DFT results

We ran r²SCAN+rVV10 and r²SCAN on CdLuCsTe3 in #63 and found that its strongest infrared line wavenumber is 96 cm-1, its integrated intensity of the strongest infrared absorption band is 236 km/mol, its ΣI_IR is 688 km/mol and its ω_LO,max is 178 cm-1.
When PdGeSe3 in C2/m is calculated with r²SCAN+rVV10, the rms vibrational amplitude of Se in the a direction at 298 K is 0.151 Å, the u_rms(Se) along b at 298 K is 0.094 Å and the 298 K rms displacement ⟨u_c²⟩^(1/2) of selenium atoms is 0.119 Å.
We ran HSE06 on the Ba(3d5/2) photoemission peak of Al9Ca2Ba in #166 and found that its binding energy E_B (E_F = 0) is 775.01 eV.
When Sn5Te6 in #166 is calculated with r²SCAN, the λ_e-ph is 0.53, the share of the total EPC constant due to the three lowest-frequency phonon branches is 18 %, the SC transition temperature (Tc) is 0.68 K, the anisotropic T_c is 0.75 K, the T_c^McMillan is 0.80 K and the superconducting transition temperature from the Allen–Dynes formula is 0.82 K.